Computed values

r2SCAN+U run on Co(VO)2(PO4)2 (P21/c), (001) surface, ending in O (out of O2P) over O, V, O, OP (out of O2P) and O finished: moment within spheres of topmost atoms (V) = 0.69 μB, moment within spheres of topmost atoms (Co) = 2.48 μB
DFT (r2SCAN) run on Co5Al4Ge (P4/mmm), (001) surface, ending in half a plane of Ge over Co finished: moment within spheres of topmost atoms (Co) = 0.31 μB
r2SCAN+U+rVV10 run on molysite (FeCl3) (R-3), (10-14) surface, ending in Cl over FeCl2 finished: moment within spheres of topmost atoms (Fe) = 3.90 μB
r2SCAN+U run on monoclinic Mg5NiO6(10-1) (C2/m), Mg5NiO6 termination above Mg5NiO6 finished: moment within spheres of topmost atoms (Ni) = 1.68 μB
r2SCAN+rVV10 run on orthorhombic Ag2FeSnSe4(110) (Pmn2_1), FeSe termination above Se finished: moment within spheres of topmost atoms (Fe) = 3.33 μB
r2SCAN+U run on CaFeGaO4 (Cmcm), (110) surface, ending in half a plane of Ca over 2 O finished: moment within spheres of topmost atoms (Fe) = 3.73 μB
r2SCAN+U run on LiMnPO4 (Cmcm), (001) surface, ending in half a plane of Mn over O finished: moment within spheres of topmost atoms (Mn) = 4.01 μB
DFT (r2SCAN) run on monoclinic Ti3Se4(20-1) (C2/m), Se termination above Se and Ti finished: moment within spheres of topmost atoms (Ti) = 0.58 μB